Within B3LYP-D4/C-PCM with no outer waters, [TiF2(OH)(H2O)3](aq) (octahedral, doublet) is found to have a bond distance R(Ti–F) of 1.887 Å, a Ti–O distance to the hydroxido ligand of 1.947 Å, a shortest titanium–water bond length of 2.147 Å and a longest Ti–water bond distance of 2.334 Å.